We ran HSE06 ΔSCF on r²SCAN geometries on Sc on the B site in cubic BAs (charge 0, atom: As with 4 B at 2.07 to 2.11 Å and 1 Sc at 3.10 Å, 3.1 Å from the defect) (remark: such values missed their lab check; one k-point can split like atoms by about 0.3 eV) and found that its As 3d binding energy shift with respect to the pristine bulk is 0.30 eV.